DFT results

We ran r²SCAN+rVV10 on reconstructed, F-bearing fluorinated monoclinic HfO₂(1̄11) after substitution of F for O (3.1 O sites per nm², 2 F per site) (periodic surface cell, 1.31 nm² in area) (remark: a rebuilt layer, which a real surface needn't reach) and found that its mean net atomic charge (Bader) before modification, surface Hf that gains 1 added F neighbors is 2.79 e, its mean net atomic charge (Bader) after modification, surface Hf with 1 added F neighbours is 2.82 e, its ⟨d⟩ before modification (intact back bonds to F and O, surface Hf receiving 1 added F) is 2.146 Å and its ⟨d⟩ after modification (intact back bonds to F and O, surface Hf with 1 added F) is 2.141 Å.
When rearranged OH-terminated amorphous SiO₂ after adsorption of 2.8 HF/nm² (periodic surface cell, 1.45 nm² in area) is calculated with r²SCAN+rVV10 (remark: a rebuilt layer, which a real surface needn't reach; one patch of a glass that a learned potential made), the mean net atomic charge (Bader) before modification, surface Si that gains 1 added F neighbors is 3.35 e, the mean net atomic charge (Bader) after modification, surface Si with 1 added F neighbours is 3.37 e, the ⟨d(Si–O)⟩ of the intact back bonds before modification for surface Si bonded to 1 of the added F atoms is 1.627 Å and the final mean length of surviving Si–O back bonds at surface Si coordinated by 1 added F is 1.615 Å.